Calculated properties

compound & symmetry & case & method & remark & result \\
\hline
pseudomorphic Al0.25Ga0.75N on GaN(0001) & - & N atom (bonded to 1 H at 1.00 Å and 3 Ga at 1.95 Å; bonded to the added H; 6.4 Å into the GaN from the interface at the N face (000-1) of GaN) at interstitial H (charge +1; 5.4 Å into the GaN from the interface at the N face (000-1) of GaN) in a stack & PBEsol ΔSCF on HSE06 geometries & atoms' shifts narrowly missed their lab check; one small model of the interface; the alloy is an ordered stand-in & N 1s core-level shift (CLS) referenced to the same atom in the defect-free cell 1.09 eV; contribution of final-state screening to the nitrogen 1s XPS shift compared with the same atom without the defect 0.38 eV \\
O vacancy with added H near the amorphous SiO$_{2}$/amorphous InGaZnO$_{4}$ interface & - & 1.5 Å into the a-SiO$_{2}$ from interface 2 & TASK & one site in one model; the passivant doesn't stay bonded at the defect; includes a wider rearrangement of the stack; an unsure charge correction; the same calculation in HSE06 missed its lab check & (+3/+1) charge transition level above the VBM of amorphous InGaZnO$_{4}$ 2.43 eV \\
Hf (hafnium metal) & P6$_{3}$/mmc & Bi diffusing by the vacancy mechanism, substitutional on the Hf site, paired with V_Hf & optB86b-vdW on r2SCAN geometries & not checked against measurements & migration energy in the (001) plane 0.81 eV; upper limit on the migration energy for diffusion in all three dimensions 1.04 eV; peak energy of the highest impurity–vacancy exchange step, measured from the most strongly bound impurity–vacancy pair 0.81 eV; impurity–vacancy binding energy (positive if attractive) 0.33 eV \\
thermal ALD of CuAl2 on Al/Cu-terminated θ-CuAl2(101) from Cu(acac)2, then Al(N(CH3)2)3, then H2 & - & doses: 10 Pa for 2 s then 100 Pa for 10 s then 100 Pa for 10 s, with 5 s purges, acac: acetylacetonate & a mean-field microkinetic model on RPBE//rev-vdW-DF2 (worse than guessing on published processes) & this model missed its lab check; growth from the precursor alone may be false; the precursor already loosens a ligand as it lands; the model has no sink for the precursor's carbon, so any that stays limits growth; saturation is unsure, as dense layers rebuild the surface; no growth of CuAl2, with solid C favoured; that may be false, as this functional puts deposition too far uphill & net number of Al atoms deposited per unit area per cycle at 100 °C 0.00 atoms/nm²; net number of Cu atoms deposited per unit area per cycle at 100 °C 0.00 atoms/nm²; net number of Al atoms deposited per unit area per cycle at 200 °C 0.00 atoms/nm²; net number of Cu atoms deposited per unit area per cycle at 200 °C 0.00 atoms/nm² \\
the aqueous reaction H2O + SiF(OH)2(GeH3) → SiF(OH)3 + GeH4 & - & undissociated molecules at 1 mol/L in pure water, no explicit solvent & ωB97M-V/SMD//B3LYP-D4 & checked against only a few measurements & Δ$_{r}$G(25 °C) -109.7 kJ/mol; ΔE$_{rxn}$ (electronic) -92.9 kJ/mol \\
non-crystalline La$_{2}$Hf$_{2}$O$_{7}$ & - & reaction La-O + NH3 → La-NH2 + H-O of one molecule with one La-O bond, for one 2.43 Å bond chosen for a low-energy transition state, attacked La bonded to 5 O, leaving O bonded to 1 Hf and 2 La at 118° and 129° to that bond & r2SCAN on r2SCAN+rVV10 geometries & not checked against measurements; a learned potential made the glass; other bonds change too; the search is unsure in glasses with a metal & energy of the molecular precursor state relative to the gas-phase molecule plus the empty glass 0.24 eV \\
amorphous In-Ga-Zn oxide (In:Ga:Zn = 3:2:1) & - & O atom (bonded to 1 In, 1 Ga and 1 Zn; 3.43 Å from the defect) at interstitial H (charge -1; as H on metal; nearest metals Ga at 1.5 Å, In at 2.3 Å, Ga at 3.4 Å, Ga at 3.7 Å and Zn at 3.8 Å) & HSE06 on r2SCAN geometries & such values missed their lab check; a learned potential made the glass; usually not the lowest form at this charge; includes a lasting rearrangement of the glass & oxygen-17 quadrupolar coupling C_Q 5.14 MHz \\
amorphous In-Ga-Zn oxide (In:Ga:Zn = 2:3:1) & - & Ga atom (bonded to 5 O; 3.39 Å from the defect) at an O vacancy with one H 3.9 Å away (charge -1; as H on metal; the missing O was bonded to 1 In, 2 Ga and 1 Zn; the metals nearest to the vacant site are Zn at 1.5 Å, Ga at 1.8 Å, Ga at 2.1 Å, Zn at 2.6 Å and In at 3.6 Å) & HSE06 on r2SCAN geometries & such values missed their lab check; a learned potential made the glass; metals trap two of the electrons, and in HSE06 such forms are almost never as stable as charge +1 & ⁷¹Ga NMR quadrupolar coupling parameter C_Q -29.9 MHz \\
wurtzite gallium(III) nitride & - & Fe–P defect pair (Fe$_\text{Ga}$–P$_\text{N}$), charge -1, spin 2, about Cs symmetry, nucleus: Fe with 3 N at 1.99 to 2.07 Å and 1 P at 2.25 Å, part of the defect and with the most spin & PBEsol on HSE06 geometries & - & net spin within the atom's Voronoi cell 3.250 electrons \\
cubic gallium(III) phosphide & - & O–Zn defect pair (O$_\text{P}$–Zn$_\text{Ga}$), charge -1, spin 1/2, about Cs symmetry, nucleus: P with 4 Ga at 2.35 to 2.38 Å, 2.38 Å from the atom with the most spin, mean of 2 alike & DFT-HSE06 & this charge is never the stable one; the isotropic part lacks core polarization & weakest principal phosphorus-31 hyperfine coupling 97.4 MHz; ³¹P principal hyperfine coupling constant (intermediate in magnitude) 102 MHz; largest-magnitude principal value of the ³¹P hyperfine tensor 143 MHz \\
amorphous mixed oxide of indium, gallium and zinc in the atomic proportions 4:1:1 & - & In atom (bonded to 5 O at 2.03 to 2.54 Å), melt-quench model no. 5, without defects & LAK on r2SCAN geometries & such values missed their lab check, which had only other elements; a learned potential made the glass & ¹¹⁵In C_Q -311 MHz \\
reaction Al(CH3)(Cp)* → Al(CH3)* + (Cp)* on Al-terminated D023-ZrAl3(110) & - & - & RPBE//rev-vdW-DF2 & no saddle, as the path falls straight to the products; the top lies below the separated reactants or products & barrier along the proposed path, relative to the adsorbed reactant -0.07 eV \\
MoOI on Si-terminated Mo$_{5}$Si$_{3}$(110) & - & - & optB88-vdW//rev-vdW-DF2 & the same calculation in rev-vdW-DF2 missed its lab check on binding energies & ΔG$_{ads}$ (harmonic approximation, 200 °C, 10 Pa) -3.80 eV; ΔG$_{ads}$ (harmonic approximation, 300 °C, 10 Pa) -3.50 eV; ΔG$_{ads}$ (harmonic approximation, 400 °C, 10 Pa) -3.19 eV \\
Ni2Si & Pnma & Be on Si's site & RPBE on r2SCAN geometries & not checked against measurements & solution energy of Be relative to bulk Be and bulk Si 0.32 eV \\
amorphous mixed oxide of indium, gallium and zinc in the atomic proportions 5:1:6 & - & In atom (bonded to 5 O; 2.64 Å from the defect) at an O vacancy holding one H (charge -1; as H on metal; the missing O was bonded to 3 In and 1 Ga; nearest metals In at 2.2 Å, In at 2.6 Å, Ga at 2.7 Å, In at 2.8 Å and In at 3.3 Å) & DFT-r2SCAN & not checked against measurements; a learned potential made the glass; it may ionize in a larger cell; metals trap two of the electrons, and in HSE06 such forms are almost never as stable as charge +1; without the cell's charged background, about 0.2 eV higher per unit of positive charge; with the core hole its sign may differ & initial-state contribution to the In 1s binding energy shift from the average over In atoms in the defect-free film 0.14 eV; initial-state In 1s core-level shift (CLS) from the same atom's binding energy in the pristine structure 0.65 eV \\
gaseous SrCl & - & name: strontium monochloride & binary-encounter-Bethe (BEB) theory on G0W0 levels//ωB97X-D3(BJ) & not checked against measurements & electron-impact total ionization cross section (TICS) at 50 eV 9.35 Å²; electron-impact total ionization cross section (TICS) at 70 eV 8.79 Å²; electron-impact total ionization cross section (TICS) at 100 eV 7.78 Å²; electron-impact total ionization cross section (TICS) at 200 eV 5.45 Å²; electron-impact total ionization cross section (TICS) at 500 eV 2.91 Å²; electron-impact total ionization cross section (TICS) at 1000 eV 1.70 Å² \\
clean m-HfO$_{2}$(001) & - & F atom (bonded to W, and to 2 Hf of the surface; one of 2 alike) of intact adsorbed WF6, adsorbed at a surface density of 0.95 × 10¹⁴ per cm² & PBEsol ΔSCF on r2SCAN+rVV10 geometries & its lab check passed, but had no case like this; the surface is metastable, as it has a lower form; at best metastable, as a reacted form is lower; a bond of the surface opens & F 1s binding energy (referenced to the vacuum level of the adsorbate-free surface, calibrated to one measured line) 691.88 eV \\
zinc-blende GaAs & F-43m & interstitial Ta, net spin 3 μB at charge +2 and 2 μB at charge +1 & DFT-HSE06 & - & ΔQ (+2/+1) 2.65 amu^½ Å; maximum atomic displacement between charge states +2 and +1 0.10 Å \\
hexagonal lanthanum(III) oxide & - & Sr–Zr defect pair (Sr$_\text{La}$–Zr$_\text{La}$), most favourable atomic arrangement for each defect charge & DFT-HSE06 & not checked against measurements & formation energy change ΔE$_{form}$ of the defect in charge state 0 for a -1.5% hydrostatic change in cell volume -60 meV; formation energy change ΔE$_{form}$ of the defect in charge state 0 for a +1.5% hydrostatic change in cell volume 39 meV; formation enthalpy change of the defect in charge state 0 with -2% equibiaxial strain in the (001) plane -228 meV; formation enthalpy change of the defect in charge state 0 with +2% equibiaxial strain in the (001) plane 130 meV; E$_{form}$(ε = -1%) − E$_{form}$(ε = 0), uniaxial σ ∥ [100], q = 0, lowest-energy orientation -43 meV; E$_{form}$(ε = +1%) − E$_{form}$(ε = 0), uniaxial σ ∥ [100], q = 0, lowest-energy orientation -34 meV \\
gaseous SiH2(OSiMe3) & - & name: dihydrido(trimethylsiloxo)silicon & binary-encounter-Bethe (BEB) theory on G0W0 levels//ωB97X-D3(BJ) & this method missed its lab check & peak total electron-impact ionisation cross-section 18.4 Å² \\
InGaZnO$_{4}$ quenched into the amorphous state at 3 K ps⁻¹ & - & In atom (neighbours O at 2.07, 2.15, 2.18, 2.19, 2.22 and 2.24 Å; nearest metal Zn at 3.02 Å; 3.31 Å from the defect) at an O vacancy with one H 4.1 Å away (charge 0; as H on metal; the missing O was bonded to 1 In, 1 Ga and 1 Zn; the metals nearest to the vacant site are In at 2.2 Å, Zn at 2.3 Å, In at 2.5 Å, Zn at 2.5 Å and Zn at 3.2 Å) & DFT-r2SCAN & not checked against measurements; a learned potential made the glass; the structure isn't a minimum in HSE06; it may ionize in a larger cell; this method's Ga and In couplings were 30 to 70% too small in two measured radicals; the isotropic part lacks core polarization; this form is never the stable one in HSE06 & isotropic hyperfine constant A$_{iso}$ of ¹¹⁵In 167 MHz; ¹¹⁵In hyperfine coupling tensor principal component (smallest in magnitude) 164 MHz; principal ¹¹⁵In hyperfine coupling constant of intermediate magnitude 164 MHz; ¹¹⁵In A-tensor principal value (largest by absolute value) 171 MHz \\
reaction HfCpCl3* + SiCl3* → HfCpCl2* + SiCl4* on Si-terminated HfSi(210) (axes b < c < a) & - & - & RPBE//rev-vdW-DF2 & this method puts whole depositions too far uphill & ΔE of reaction with adsorbates at infinite separation 1.22 eV \\
diamond cubic elemental silicon & Fd$\bar{3}$m & S–Ni defect pair (S$_\text{Si}$–Ni$_\text{i}$), most favourable atomic arrangement for each defect charge & DD-r2SCAN & - & (+/0) level relative to the valence band maximum 0.50 eV; ∂(ε(+1/0) − E$_{VBM}$)/∂P -18 meV/GPa; pressure coefficient of E$_{C}$ − ε(+1/0) 1 meV/GPa \\
Zr at the (11$\bar{2}$1)[1$\bar{1}$00] symmetric tilt grain boundary of hcp Ru & - & solute concentration at the boundary of 1 atom/0.84 nm² & DFT-r2SCAN & not checked against measurements; the host has moments that may be an artifact & segregation energy to the free surface, referenced to a substitutional solute in bulk Ru, most favourable site on either fracture surface (negative favours segregation) -1.94 eV \\
amorphous mixed oxide of indium, gallium and zinc in the atomic proportions 10:1:1 & - & O atom (bonded to 3 In and 1 Zn; 2.80 Å from the defect) at an O vacancy (charge 0; the missing O was bonded to 4 In; nearest metals In at 1.5 Å, In at 1.9 Å, In at 2.4 Å, In at 2.6 Å and In at 3.7 Å) & HSE06 on r2SCAN geometries & such values missed their lab check; a learned potential made the glass; includes a lasting rearrangement of the glass; the sign means little, as η is near 1 & oxygen-17 quadrupolar coupling C_Q 2.30 MHz \\
a-In-Ga-O (cation ratio In:Ga = 1:2) & - & Ga atom (bonded to 4 O; 2.48 Å from the defect) at interstitial H (charge +1; as a hydroxyl; nearest metals Ga at 2.4 Å, Ga at 2.5 Å, In at 2.6 Å, Ga at 2.9 Å and In at 3.3 Å) & LAK on r2SCAN geometries & such values missed their lab check; a learned potential made the glass; includes a lasting rearrangement of the glass & ⁷¹Ga NMR quadrupolar coupling parameter C_Q 24.3 MHz \\
vacancy-compensated Al-doped rocksalt ZnO (Al on 4.17% and vacancies on 2.08% of all cation sites) & - & fully relaxed Zn$_{45}$Al$_{2}$O$_{48}$ supercell, one special quasi-random structure & HSE06 on r2SCAN+rVV10 geometries & this method missed its lab check & calculated band gap (counting any defect levels) 2.87 eV \\
zincblende indium(III) phosphide & - & Sb substituting for In (Sb$_\text{In}$), most favourable atomic arrangement for each defect charge & DFT-r2SCAN & - & ΔV$_{rel}$ (q = +1, E$_{F}$ = E$_{V}$) 8.9 Å3; trace of the relaxation volume tensor for q = +1, E$_{F}$ at the CBM 22.6 Å3; slope of defect formation energy vs. (001) biaxial tensile strain, charge state +1, Fermi level at VBM -34 meV/%; slope of defect formation energy vs. tensile strain, uniaxial stress along [110], charge +1, Fermi level at the valence band edge -17 meV/% \\
amorphous mixed oxide of indium, gallium and zinc in the atomic proportions 4:2:3 & - & H atom (neighbours Zn at 1.64 Å (which has 3 O), Zn at 1.89 Å (3 O); nearest O at 2.58 and 2.69 Å) at an O vacancy holding one H (charge -1; as H on metal; the missing O was bonded to 1 In, 1 Ga and 2 Zn; nearest metals Zn at 1.6 Å, Ga at 1.7 Å, Zn at 2.0 Å, In at 2.6 Å and Zn at 3.2 Å) & LAK on r2SCAN geometries & such values missed their lab check, which had only other elements; a learned potential made the glass; it may ionize in a larger cell; metals trap two of the electrons, and in HSE06 such forms are almost never as stable as charge +1 & ²H NMR quadrupolar coupling parameter C_Q 0.053 MHz; asymmetry parameter η of the electric field gradient tensor 0.32 \\
amorphous mixed oxide of indium, gallium and zinc in the atomic proportions 1:2:1 & - & O atom (bonded to 2 In and 1 Ga; 3.12 Å from the defect) at an O vacancy holding one H (charge -1; as H on metal; the missing O was bonded to 2 In and 1 Ga; nearest metals Zn at 1.6 Å, Ga at 1.7 Å, In at 2.3 Å, In at 2.5 Å and In at 3.7 Å) & HSE06 on r2SCAN geometries & such values missed their lab check; a learned potential made the glass; metals trap two of the electrons, and in HSE06 such forms are almost never as stable as charge +1 & oxygen-17 quadrupolar coupling C_Q 5.38 MHz \\
hydroxylated rutile SnO2(110), with 4.7 terminal OH and 4.7 bridging OH per nm² & - & reaction O-GaCl2* + H2O → O-GaCl(OH)* + HCl (co-reactant's ligand exchange; following O-H* + GaCl3 → O-GaCl2* + HCl; the grafted Ga is bonded to one O and one OH of the surface), 1.29 nm² cell & r2SCAN+rVV10 & sensitive to the slab's thickness & Bader partial charge of the reacting gallium atom at the transition state 1.89 e; Bader partial charge of the reacting chlorine atom at the transition state -0.66 e; Bader partial charge of the reacting oxygen atom at the transition state -1.23 e; Bader partial charge of the reacting hydrogen atom at the transition state 0.54 e \\
anosovite-type tritantalum pentanitride & - & interstitial Au atom (Au$_\text{i}$) & G₀W₀@r2SCAN + r2SCAN relaxation energies & a lower state may be missing; spin-orbit coupling matters here, and is left out; less sure for a partly filled d or f shell; not converged with the cell's size; not checked against measurements & (3+/+) level relative to the valence band maximum 0.42 eV \\